DFT results

When BaRh2B2 (space group I4/mmm) is calculated with r2SCAN, the pressure derivative of the highest mode frequency is 5.2 cm-1/GPa, the Gruneisen parameter of the highest phonon mode is 0.89, the minimum Grüneisen coefficient of vibrational modes with wavenumbers of at least 50 cm-1 is 0.63 and the B_0 is 91 GPa.
We ran r2SCAN on ZrRuP (zirconium ruthenium phosphide) (space group Pnma) and found that its pressure derivative of the highest mode frequency is 3.1 cm-1/GPa, its Gruneisen parameter of the highest phonon mode is 1.79, its minimum Grüneisen coefficient of vibrational modes with wavenumbers of at least 50 cm-1 is 1.37 and its B_0 is 220 GPa.
When Ag2MgSnSe4 (space group I-4) is calculated with r²SCAN+rVV10, the pressure derivative of the highest mode frequency is 10.0 cm-1/GPa, the Gruneisen parameter of the highest phonon mode is 1.82, the minimum Grüneisen coefficient of vibrational modes with wavenumbers of at least 50 cm-1 is -0.6 and the B_0 is 52 GPa.
When SmNiGa2 (space group Cmmm) is calculated with r2SCAN, the pressure derivative of the highest mode frequency is 4.4 cm-1/GPa, the Gruneisen parameter of the highest phonon mode is 1.59, the minimum Grüneisen coefficient of vibrational modes with wavenumbers of at least 50 cm-1 is 1.2 and the B_0 is 100 GPa.
When CdInPS (space group R3m) is calculated with r²SCAN+rVV10, the pressure derivative of the highest mode frequency is 6.1 cm-1/GPa, the Gruneisen parameter of the highest phonon mode is 1.28, the minimum Grüneisen coefficient of vibrational modes with wavenumbers of at least 50 cm-1 is 0.8 and the B_0 is 66 GPa.
We ran r2SCAN on K3Ta3Si2O13 (space group P-62m) and found that its pressure derivative of the highest mode frequency is -2.5 cm-1/GPa, its Gruneisen parameter of the highest phonon mode is -0.27 and its B_0 is 116 GPa.
We ran r2SCAN on Ba2CuO3 (space group Immm) and found that its pressure derivative of the highest mode frequency is 6.1 cm-1/GPa, its Gruneisen parameter of the highest phonon mode is 1.22, its minimum Grüneisen coefficient of vibrational modes with wavenumbers of at least 50 cm-1 is 0.87 and its B_0 is 91 GPa.
We ran r²SCAN+U on Sr4Cr3O10 (space group I4/mmm) and found that its pressure derivative of the highest mode frequency is 4.0 cm-1/GPa, its Gruneisen parameter of the highest phonon mode is 1.01, its minimum Grüneisen coefficient of vibrational modes with wavenumbers of at least 50 cm-1 is 0.68 and its B_0 is 158 GPa.
We ran r2SCAN on γ′-Ni3Al (space group Pm-3m) and found that its pressure derivative of the highest mode frequency is 3.4 cm-1/GPa, its Gruneisen parameter of the highest phonon mode is 1.99, its minimum Grüneisen coefficient of vibrational modes with wavenumbers of at least 50 cm-1 is 1.81 and its B_0 is 202 GPa. Experimentally, it has a bulk modulus of 170 GPa.
We ran r2SCAN on Ba2GeO4 (dibarium germanate) (space group P2_1/c) and found that its pressure derivative of the highest mode frequency is 7.1 cm-1/GPa, its Gruneisen parameter of the highest phonon mode is 0.63, its minimum Grüneisen coefficient of vibrational modes with wavenumbers of at least 50 cm-1 is -0.8 and its B_0 is 68 GPa.
When Ta2MoO6 (space group P-31m) is calculated with r²SCAN+U (remark: In frozen waves, with the same functional and other k-points, the mode nearest to the one at 556 cm⁻¹ lies at 501, so that frequency is doubtful), the pressure derivative of the highest mode frequency is 5.6 cm-1/GPa, the Gruneisen parameter of the highest phonon mode is 1.43, the minimum Grüneisen coefficient of vibrational modes with wavenumbers of at least 50 cm-1 is -0.06 and the B_0 is 182 GPa.
We ran r2SCAN on Ag2HgSiSe2S2 (space group C2) and found that its pressure derivative of the highest mode frequency is 12.2 cm-1/GPa, its Gruneisen parameter of the highest phonon mode is 1.17, its minimum Grüneisen coefficient of vibrational modes with wavenumbers of at least 50 cm-1 is 0.0 and its B_0 is 48 GPa.
We ran r2SCAN on HoCo3B2 (space group P6/mmm) and found that its pressure derivative of the highest mode frequency is 5.6 cm-1/GPa, its Gruneisen parameter of the highest phonon mode is 1.93, its minimum Grüneisen coefficient of vibrational modes with wavenumbers of at least 50 cm-1 is 0.58 and its B_0 is 212 GPa.
When DyNiP (space group P6_3/mmc) is calculated with r2SCAN, the pressure derivative of the highest mode frequency is 4.5 cm-1/GPa, the Gruneisen parameter of the highest phonon mode is 1.68, the minimum Grüneisen coefficient of vibrational modes with wavenumbers of at least 50 cm-1 is 0.0 and the B_0 is 131 GPa.
When Na4MgSi2Se6 (space group C2) is calculated with r2SCAN, the pressure derivative of the highest mode frequency is 6.8 cm-1/GPa, the Gruneisen parameter of the highest phonon mode is 0.40, the minimum Grüneisen coefficient of vibrational modes with wavenumbers of at least 50 cm-1 is 0.33 and the B_0 is 31 GPa.
We ran r²SCAN+rVV10 on LaInTe2 (space group Amm2) and found that its pressure derivative of the highest mode frequency is 3.6 cm-1/GPa, its Gruneisen parameter of the highest phonon mode is 1.20, its minimum Grüneisen coefficient of vibrational modes with wavenumbers of at least 50 cm-1 is 1.1 and its B_0 is 52 GPa.
We ran r2SCAN on Ni2P (space group P-62m) and found that its pressure derivative of the highest mode frequency is 4.7 cm-1/GPa, its Gruneisen parameter of the highest phonon mode is 2.34, its minimum Grüneisen coefficient of vibrational modes with wavenumbers of at least 50 cm-1 is 1.65 and its B_0 is 208 GPa.
When Ca3TaO6 (space group R-3) is calculated with r2SCAN, the pressure derivative of the highest mode frequency is 5.3 cm-1/GPa, the Gruneisen parameter of the highest phonon mode is 0.79, the minimum Grüneisen coefficient of vibrational modes with wavenumbers of at least 50 cm-1 is 0.2 and the B_0 is 110 GPa.
When double perovskite La2MgPtO6 is calculated with r2SCAN, the pressure derivative of the highest mode frequency is 7.2 cm-1/GPa, the Gruneisen parameter of the highest phonon mode is 1.68, the minimum Grüneisen coefficient of vibrational modes with wavenumbers of at least 50 cm-1 is -1.37 and the B_0 is 156 GPa.
We ran r2SCAN on Ni2In3 (space group P-3m1) and found that its pressure derivative of the highest mode frequency is 4.1 cm-1/GPa, its Gruneisen parameter of the highest phonon mode is 2.09, its minimum Grüneisen coefficient of vibrational modes with wavenumbers of at least 50 cm-1 is 1.4 and its B_0 is 109 GPa.
When hexagonal YGaO3 (space group P63cm) is calculated with r2SCAN, the pressure derivative of the highest mode frequency is 4.2 cm-1/GPa, the Gruneisen parameter of the highest phonon mode is 1.00, the minimum Grüneisen coefficient of vibrational modes with wavenumbers of at least 50 cm-1 is 0.3 and the B_0 is 171 GPa.
When BaHf2O5 (space group C2/m) is calculated with r2SCAN, the pressure derivative of the highest mode frequency is 7.7 cm-1/GPa, the Gruneisen parameter of the highest phonon mode is 1.21, the minimum Grüneisen coefficient of vibrational modes with wavenumbers of at least 50 cm-1 is -1.5 and the B_0 is 126 GPa.
When Sc2GeO5 (space group C2/c) is calculated with r2SCAN, the pressure derivative of the highest mode frequency is 5.8 cm-1/GPa, the Gruneisen parameter of the highest phonon mode is 1.04, the minimum Grüneisen coefficient of vibrational modes with wavenumbers of at least 50 cm-1 is -1.4 and the B_0 is 153 GPa.
When Ca5Al2Si2N8 (space group Pbcn) is calculated with r2SCAN, the pressure derivative of the highest mode frequency is 7.5 cm-1/GPa, the Gruneisen parameter of the highest phonon mode is 1.08, the minimum Grüneisen coefficient of vibrational modes with wavenumbers of at least 50 cm-1 is 0.0 and the B_0 is 137 GPa.